First-principles data

Formula, Space group, Case, Functional, Remark, Maximum power factor divided by relaxation time at 300 K [×10¹⁰ W/(m K² s)], Maximum power factor divided by relaxation time at 600 K [×10¹⁰ W/(m K² s)], Maximum power factor divided by relaxation time at 900 K [×10¹⁰ W/(m K² s)]
Ca₄(CN₂)N₂, Pnma, electrons, HSE06+SOC, -, 3.0, 8.0, 13
CaNbF₇, P2₁/m, electrons, r2SCAN+SOC, "The electrons are so heavy that they may hop rather than move in bands, which the calculation assumes", 6.7, 5.4, 4.1
Mg₂ZnWN₄, I-42m, holes, HSE06+SOC, -, 28, 54, 66
Ga₂S₃, R-3m, holes, r2SCAN+SOC, "The undoped crystal's own electrons and holes change the coefficient by 10 μV/K or more up to 10¹⁹ per cm³ at 600 K and up to 10²⁰ at 900 K, and the second set's often at heavier doping and lower temperature too. Those values, of which some even have their sign reversed, hang on the gap, and on giving electrons and holes the same relaxation time. r2SCAN usually makes a gap too narrow. HSE06 gives these bands a gap of 1.01 eV", 28, 72, 110